Calculated properties

- Ar at the (10-12)[1-210] symmetric tilt grain boundary of hcp Ru, solute coverage of one atom per 0.69 nm²: r²SCAN (remark: not checked against measurements) solute energy at the most stable free-surface site on either side of the fracture, relative to substitutional solution in bulk Ru (negative = segregates) -9.08 eV